Zr4B4BiS (P-6m2, #187), spin-orbit: if heavy | the bands' velocities (r²SCAN, with PBEsol's spin-orbit correction) | bare plasma frequency from the r2SCAN functional, after any correction for spin-orbit effects 4.25 eV
Hf4C3N (Pm-3m, #221), spin-orbit: if heavy | the bands' velocities (r²SCAN, with PBEsol's spin-orbit correction) | bare plasma frequency from the r2SCAN functional, after any correction for spin-orbit effects 5.00 eV
TaMo2 (Cmcm, #63) | the bands' velocities (r²SCAN, with PBEsol's spin-orbit correction) | bare plasma frequency from the r2SCAN functional, after any correction for spin-orbit effects 6.59 eV
HfZrRu2 (Fm-3m, #225), spin-orbit: if heavy | the bands' velocities (r²SCAN, with PBEsol's spin-orbit correction) | bare plasma frequency from the r2SCAN functional, after any correction for spin-orbit effects 4.09 eV
HfTi2B6 (R-3m, #166), spin-orbit: if heavy | the bands' velocities (r²SCAN, with PBEsol's spin-orbit correction) | bare plasma frequency from the r2SCAN functional, after any correction for spin-orbit effects 3.85 eV
WTcSiP (Pmm2, #25), spin-orbit: if heavy | the bands' velocities (r²SCAN, with PBEsol's spin-orbit correction) | bare plasma frequency from the r2SCAN functional, after any correction for spin-orbit effects 4.67 eV
Ta2W2Mo2C3N3 (Imm2, #44), spin-orbit: if heavy | the bands' velocities (r²SCAN, with PBEsol's spin-orbit correction) | bare plasma frequency from the r2SCAN functional, after any correction for spin-orbit effects 2.84 eV
TiSiTe (I4/mmm, #139) | the bands' velocities (r²SCAN, with PBEsol's spin-orbit correction) | bare plasma frequency from the r2SCAN functional, after any correction for spin-orbit effects 2.76 eV
Sc5As2Te4 (P2/m, #10), spin-orbit: if heavy | the bands' velocities (r²SCAN, with PBEsol's spin-orbit correction) | bare plasma frequency from the r2SCAN functional, after any correction for spin-orbit effects 2.23 eV
YTh2H6 (P-3m1), spin-orbit: if heavy | the bands' velocities (r²SCAN, with PBEsol's spin-orbit correction) | bare plasma frequency from the r2SCAN functional, after any correction for spin-orbit effects 3.33 eV
Ta2WRe (Cmmm), spin-orbit: if heavy | the bands' velocities (r²SCAN, with PBEsol's spin-orbit correction) | bare plasma frequency from the r2SCAN functional, after any correction for spin-orbit effects 5.86 eV
hexagonal WC | the bands' velocities (r²SCAN, with PBEsol's spin-orbit correction) | bare plasma frequency from the r2SCAN functional, after any correction for spin-orbit effects 2.87 eV
Ta3Tc (P4/nmm, #129), spin-orbit: if heavy | the bands' velocities (r²SCAN, with PBEsol's spin-orbit correction) | bare plasma frequency from the r2SCAN functional, after any correction for spin-orbit effects 5.91 eV
Y4NiAu3 (Pmm2) | the bands' velocities (r²SCAN, with PBEsol's spin-orbit correction) | bare plasma frequency from the r2SCAN functional, after any correction for spin-orbit effects 3.59 eV
Mg8GeSb (Pmmm, #47), spin-orbit: if heavy | the bands' velocities (r²SCAN, with PBEsol's spin-orbit correction) | bare plasma frequency from the r2SCAN functional, after any correction for spin-orbit effects 5.28 eV
Pd3PtZn4 (I4/mmm, #139), spin-orbit: if heavy | the bands' velocities (r²SCAN, with PBEsol's spin-orbit correction) | bare plasma frequency from the r2SCAN functional, after any correction for spin-orbit effects 6.74 eV